First-principles data

Ba2Pd5Ge4 (#69) was studied in r²SCAN, where its bandwidth of hyperbolic dispersion equals 0.00 eV and its average imaginary part of the interband relative permittivity (800–2500 nm) equals 31.
Within r²SCAN, Ni3Sn2 (R-3m) is found to have a bandwidth of hyperbolic dispersion of 0.00 eV and an average imaginary part of the interband relative permittivity (800–2500 nm) of 51.
Within r2SCAN+rVV10, Ba4AgTe3 (Pmmm) is found to have a bandwidth of hyperbolic dispersion of 0.01 eV and an average imaginary part of the interband relative permittivity (800–2500 nm) of 1.8.
Within r²SCAN, Ti2MnFe3 (#166) is found to have a bandwidth of hyperbolic dispersion of 0.00 eV and an average imaginary part of the interband relative permittivity (800–2500 nm) of 43.
Within r²SCAN, MgTa6C3S6 (C2/m) is found to have a bandwidth of hyperbolic dispersion of 1.28 eV and an average imaginary part of the interband relative permittivity (800–2500 nm) of 8.7.
Ca2Ni2Si (#43) was studied in r²SCAN, where its bandwidth of hyperbolic dispersion equals 0.00 eV and its average imaginary part of the interband relative permittivity (800–2500 nm) equals 37.
Within r²SCAN, Ni2RuAl3 (P4/mmm) is found to have a bandwidth of hyperbolic dispersion of 0.00 eV and an average imaginary part of the interband relative permittivity (800–2500 nm) of 27.
Zr6NbAu5 (#65) was studied in r²SCAN, where its bandwidth of hyperbolic dispersion equals 0.00 eV and its average imaginary part of the interband relative permittivity (800–2500 nm) equals 43.